First-principles data

* TiN(111), with a full layer of O in the places of the next N, and H on one O in three, surface Ti atom (bonded to 3 O, and to O of the adsorbate; 0.6 Å above the adsorbate-free surface's top heavy atom) beside adsorbed atomic O, coverage 1.08 per nm²: r2SCAN ΔSCF on r2SCAN+rVV10 geometries (remark: its lab check passed, but had no case like this; an idealized termination; its calibration, in a metal, may not carry over; a bond of the surface opens) core-level Ti 2p3/2 binding energy (from the Fermi level, calibrated to one measured line) 456.11 eV
* clean (001) face of TiSi2 in the C54 structure, surface Ti atom (bonded to 7 Si, and to F and N of the adsorbate; 0.1 Å above the adsorbate-free surface's top heavy atom) beside reacted NF3 (split into N (on Si and Ti), F (on Si) and 2 × F (on Ti)), coverage 0.64 per nm²: PBEsol ΔSCF on r2SCAN+rVV10 geometries (remark: its lab check passed, but had no case like this; the thin slab distorts; the surface is metastable, as it has a lower form; its calibration, in a metal, may not carry over; other products may be lower) core-level Ti 2p3/2 binding energy (from the Fermi level, calibrated to one measured line) 454.51 eV
* a-Al2O3 functionalized with OH at 7.2 groups/nm², Ti atom (bonded to 4 O, and to O of the surface) of intact adsorbed Ti(OMe)4, coverage 0.90 per nm²: PBEsol ΔSCF on r2SCAN+rVV10 geometries (remark: its lab check passed, but had no case like this; one small patch, and a learned potential made the glass; the surface is metastable, as it has a lower form; its calibration, in a metal, may not carry over; less sure, as electrons probably drifted into a level that the hole pulls down; less sure for a transition metal in a compound) core-level Ti 2p3/2 binding energy (from the vacuum level of the adsorbate-free surface, calibrated to one measured line) 462.60 eV
* monoclinic HfO2(010) sandwiched between TiN(001) electrodes with an excess of 7.5 O atoms/nm², Ti atom (bonded to 3 O at 1.99 to 2.10 Å and 3 N at 2.10 to 2.21 Å; 4.0 Å from the defect's centre; 0.4 Å outside the electrode's outer plane) at Al on N's site (in the electrode's outer plane) in a stack: LAK ΔSCF on r2SCAN geometries (remark: atoms' shifts narrowly missed their lab check; one small model of the interface; includes a wider rearrangement of the stack; atoms move off their sites) core-level Ti 2p3/2 binding energy (from the Fermi level, calibrated to one measured line) 456.21 eV, core-level Ti 2p binding-energy shift (relative to the mean line inside the electrode without the defect) 1.18 eV